First-principles data

F at the Ta-terminated Cu(111)/B1-TaN(111) coincidence interface (solute coverage 1 atom per 0.72 nm², 13:9 coincidence cell, 13.9° rotation, TaN strained -2.3% and -2.3%) was studied in r2SCAN (remark: not checked against measurements; an idealized interface, with no sites tried inside the TaN; the partner has distorted; the conductor would break within itself first), where its free-surface segregation energy from a substitutional site in bulk Cu (negative if bound) (solute on the TaN fracture surface) equals -4.38 eV.

Within r2SCAN, W at the coincidence interface of Cu(111) with Ru(0001) (one solute atom per 0.72 nm², matched at 13:12 surface cells, rotated by 16.1°, Ru strained by -2.7% and -2.7%) (remark: not checked against measurements; an idealized interface, with no sites tried inside the Ru; the conductor would break within itself first) is found to have a free-surface segregation energy from a substitutional site in bulk Cu (negative if bound) (solute on the Ru fracture surface) of -0.42 eV.